Simulation summary

the gas-phase reaction SiH3OCH(CH2N(CH3)2)(CH3) → CH3N(CH3)CH2C(CH3)O + SiH4 / PBE0-D3(BJ) (remark: the same calculation in ωB97M-V missed its lab check on main-group barriers) / activation enthalpy at 298 K (one step): 241.9 kJ/mol / activation entropy at 298 K and 1 bar (one step): -13 J/(mol K)
the gas-phase reaction VF4 + H2O → VF3(OH) + HF / ωB97M-V//PBE0-D3(BJ) (remark: not checked against measurements; the saddle lies below the separated products; the barrier from the reactants' complex may be much higher) / activation enthalpy at 298 K (one step, from separated reactants): 20.8 kJ/mol / Gibbs energy of activation at 298 K and 1 bar (one step, from separated reactants): 66 kJ/mol / Gibbs energy of activation at 500 K and 1 bar (one step, from separated reactants): 96 kJ/mol / Gibbs energy of activation at 700 K and 1 bar (one step, from separated reactants): 126 kJ/mol
gas-phase reaction AlH2(dmap) → AlH(CH3N(CH2)CH2CH(CH3)O) + H2, dmap: 1-dimethylamino-2-propoxide / CCSD(T)//PBE0-D3(BJ) (remark: the same calculation in ωB97M-V missed its lab check on main-group barriers) / activation enthalpy at 298 K (one step): 231.9 kJ/mol
gas-phase reaction WCl5 + cyclo[OSiH2OSiH2OSiH2] → W(OSiH2OSiH2OSiH2Cl)Cl4, second reactant: a molecular model of a siloxane ring of three Si; surface modeled: silica / PBE0-D3(BJ)//ωB97X-D3(BJ) (remark: not checked against measurements; strong spin-orbit coupling is left out) / activation enthalpy at 298 K (from separated reactants, doublet path): 30.5 kJ/mol
gas-phase reaction AlMe2Cl + H2O → AlMe2(OH) + HCl / ωB97M-V (remark: not checked against measurements; the saddle lies below the separated products; the reactants first form a complex; the barrier from the reactants' complex may be much higher) / activation enthalpy at 298 K (one step, from separated reactants): -1.2 kJ/mol / Gibbs energy of activation at 298 K and 1 bar (one step, from separated reactants): 43 kJ/mol / Gibbs energy of activation at 500 K and 1 bar (one step, from separated reactants): 73 kJ/mol / Gibbs energy of activation at 700 K and 1 bar (one step, from separated reactants): 103 kJ/mol / activation entropy at 298 K and 1 bar (one step, from separated reactants): -148 J/(mol K)
the gas-phase reaction TaF4(NEt2) → TaF4(NHEt) + C2H4 / ωB97M(2)//PBE0-D3(BJ) (remark: not checked against measurements) / activation enthalpy at 298 K (one step): 288.6 kJ/mol
gas-phase reaction ZrCp2Me2 + HF → ZrCpMe2F + CpH / PBE0-D3(BJ) (remark: not checked against measurements; the barrier from the reactants' complex may be much higher) / activation enthalpy at 298 K (one step, from separated reactants): 62.0 kJ/mol / activation entropy at 298 K and 1 bar (one step, from separated reactants): -130 J/(mol K)
gas-phase reaction Pt(MeCp)Me3 + HF → PtMe3F + MeCpH / r2SCAN-D4//PBE0-D3(BJ) (remark: not checked against measurements; the saddle lies below the separated products; the barrier from the reactants' complex may be much higher) / activation enthalpy at 298 K (one step, from separated reactants): 24.8 kJ/mol
gas-phase conversion of TaF5 to Ta(OOH)F4 via protonolysis by H2O2 with release of HF / r2SCAN-D4//ωB97X-D3(BJ) (remark: the same calculation in ωB97M-V missed its lab check on activation energies; the saddle lies below the separated products) / activation enthalpy at 298 K (from separated reactants, singlet path): 2.3 kJ/mol
gas-phase reaction Si(CH3)3(N(CH3)2) + Si(OCH3)(OSiH3)3 → Si(CH3)3(OSi(OSiH3)3) + N(CH3)3, second reactant: a molecular model of a methoxy group; surface modeled: silica / PW6B95-D3(BJ)//ωB97X-D3(BJ) (remark: not checked against measurements) / activation enthalpy at 298 K (from separated reactants, singlet path): 249.2 kJ/mol
gas-phase reaction BMe2(OEt) → BMe2(OH) + C2H4 / ωB97M-V//PBE0-D3(BJ) (remark: not checked against measurements) / activation enthalpy at 298 K (one step): 267.9 kJ/mol / Gibbs energy of activation at 298 K and 1 bar (one step): 265 kJ/mol / Gibbs energy of activation at 500 K and 1 bar (one step): 264 kJ/mol / Gibbs energy of activation at 700 K and 1 bar (one step): 263 kJ/mol
the gas-phase ligand exchange ZrCl4 + SiH3N(CH3)2 → Zr(N(CH3)2)Cl3 + SiH3Cl / PW6B95-D3(BJ)//ωB97X-D3(BJ) (remark: not checked against measurements) / activation enthalpy at 298 K (from separated reactants, singlet path): 19.4 kJ/mol
gas-phase reaction RhO2 → Rh + O2 / r2SCAN+rVV10//PBE0-D3(BJ) (remark: the same calculation in ωB97M-V missed its lab check on main-group barriers; the saddle lies below the separated products) / activation enthalpy at 298 K (one step): 311.7 kJ/mol
gas-phase reaction Hf(OEt)4 + HF → HfF(OEt)3 + EtOH / r2SCAN-D4//PBE0-D3(BJ) (remark: not checked against measurements; the saddle lies below the separated products; the reactants first form a complex; the barrier from the reactants' complex may be much higher) / activation enthalpy at 298 K (one step, from separated reactants): -53.3 kJ/mol
gas-phase reaction Rh(thd)(CO)2 + H2 → RhH(CO)2 + Hthd, thd: 2,2,6,6-tetramethyl-3,5-heptanedionato / ωB97M(2)//ωB97M-V (remark: not checked against measurements; the saddle lies below the separated products; oxidative addition wasn't searched) / activation enthalpy at 298 K (one step, from separated reactants): 127.0 kJ/mol
the gas-phase reaction Cu(dmap)2 + H2 → CuH(dmap) + Hdmap, dmap: 1-dimethylamino-2-propoxo / ωB97M-V//PBE0-D3(BJ) (remark: not checked against measurements; the saddle lies below the separated products; oxidative addition wasn't searched) / activation enthalpy at 298 K (one step, from separated reactants): 106.7 kJ/mol / Gibbs energy of activation at 298 K and 1 bar (one step, from separated reactants): 142 kJ/mol / Gibbs energy of activation at 500 K and 1 bar (one step, from separated reactants): 168 kJ/mol / Gibbs energy of activation at 700 K and 1 bar (one step, from separated reactants): 193 kJ/mol